| compound | case | method | remark | result |
|---|---|---|---|---|
| Be-doped InP (F-43m, 7.3×10²⁰ cm⁻³, 3.7% of In sites substituted) | uncharged dopants in a regular array, lattice held at its r2SCAN+rVV10 size and shape before doping, -43m symmetry at the dopant | r²SCAN | not checked against measurements | mean Be nearest-neighbour bond length 2.278 Å; Be offset from the regular lattice position 0.00 Å; average nearest-neighbor distance of the replaced atom in the undoped crystal 2.549 Å |
| Be-substituted ZnO (P63mc, Zn-site dopant fraction 2.78%, dopant concentration 1.2×10²¹ cm⁻³) | periodic impurity array (q = 0), undoped r2SCAN latt. params., site sym. 3m | r²SCAN | not checked against measurements | mean Be nearest-neighbour bond length 1.715 Å; minimum nearest-neighbor bond length d<sub>min</sub> of Be 1.695 Å; largest distance from Be to a nearest neighbor 1.721 Å; Be offset from the regular lattice position 0.02 Å; average nearest-neighbor distance of the replaced atom in the undoped crystal 1.973 Å |